PBE run on SnCd2F6 (space group I4/mmm), (100) surface, 7.9 Å film finished: nearest-neighbor distance averaged over all atoms = 2.283 Å, vertical distance between the film's topmost and bottommost nuclei = 5.909 Å, shortest interatomic contact = 2.239 Å
PBEsol run on InAl₃N₄(010) (space group Cm), 8.0 Å slab finished: nearest-neighbor distance averaged over all atoms = 1.880 Å, vertical distance between the film's topmost and bottommost nuclei = 6.793 Å, shortest interatomic contact = 1.797 Å
PBE run on In₂AlP₂As(112̄0) (space group P3m1), 6.2 Å slab finished: nearest-neighbor distance averaged over all atoms = 2.477 Å, vertical distance between the film's topmost and bottommost nuclei = 4.960 Å, shortest interatomic contact = 2.331 Å
PBEsol run on Co₂B(101) (space group I4/mcm), 6.4 Å slab finished: nearest-neighbor distance averaged over all atoms = 2.035 Å, vertical distance between the film's topmost and bottommost nuclei = 5.148 Å, shortest interatomic contact = 1.993 Å
PBE run on Ga₃P₂Sb(010) (space group Imm2), 6.1 Å slab finished: nearest-neighbor distance averaged over all atoms = 2.429 Å, vertical distance between the film's topmost and bottommost nuclei = 4.458 Å, shortest interatomic contact = 2.382 Å
PBEsol run on SrCaTi₂O₆(100) (space group I4̄2m), 5.4 Å slab finished: nearest-neighbor distance averaged over all atoms = 1.946 Å, vertical distance between the film's topmost and bottommost nuclei = 4.542 Å, shortest interatomic contact = 1.769 Å
PBEsol run on θ-Al₂O₃(100), 17.3 Å slab finished: nearest-neighbor distance averaged over all atoms = 1.798 Å, vertical distance between the film's topmost and bottommost nuclei = 15.41 Å, shortest interatomic contact = 1.759 Å
LDA run on GaAlAsSb(112̄0) (space group R3m), 4.1 Å slab finished: nearest-neighbor distance averaged over all atoms = 2.440 Å, vertical distance between the film's topmost and bottommost nuclei = 2.853 Å, shortest interatomic contact = 2.389 Å
PBE run on CaC₂(001) (space group Cmcm), 7.1 Å slab finished: nearest-neighbor distance averaged over all atoms = 1.718 Å, vertical distance between the film's topmost and bottommost nuclei = 5.640 Å, shortest interatomic contact = 1.310 Å
PBE+D3(BJ) run on α-PtO₂ (space group P3̄m1), atomically thin sheet, 1L nanosheet finished: nearest-neighbor distance averaged over all atoms = 2.047 Å, thickness between the outermost atoms = 1.904 Å, cell parameter a = 3.139 Å
PBE run on MnZnOTe (space group P3m1), (11-20) surface, 5.9 Å film finished: nearest-neighbor distance averaged over all atoms = 2.117 Å, vertical distance between the film's topmost and bottommost nuclei = 4.903 Å, shortest interatomic contact = 1.920 Å
PBEsol run on Ni3Al4 (space group C2/m), (001) surface, 4.5 Å film finished: nearest-neighbor distance averaged over all atoms = 2.377 Å, vertical distance between the film's topmost and bottommost nuclei = 2.847 Å, shortest interatomic contact = 2.370 Å
PBEsol run on WMoN2 (space group P3m1), (11-20) surface, 8.7 Å film finished: nearest-neighbor distance averaged over all atoms = 1.981 Å, vertical distance between the film's topmost and bottommost nuclei = 7.588 Å, shortest interatomic contact = 1.926 Å
PBE run on strontiofluorite (SrF₂), (111) slab, 6.8 Å slab finished: nearest-neighbor distance averaged over all atoms = 2.504 Å, vertical distance between the film's topmost and bottommost nuclei = 5.010 Å, shortest interatomic contact = 2.490 Å
PBE run on 2H-BaMnO₃(112̄0) (space group P6₃/mmc), 5.8 Å slab (remark: not the ground state) finished: nearest-neighbor distance averaged over all atoms = 2.045 Å, vertical distance between the film's topmost and bottommost nuclei = 4.891 Å, shortest interatomic contact = 1.846 Å
PBE run on epsilon-Fe(101̄0), 17.0 Å slab (remark: doubtful) finished: nearest-neighbor distance averaged over all atoms = 2.391 Å, vertical distance between the film's topmost and bottommost nuclei = 15.41 Å, shortest interatomic contact = 2.364 Å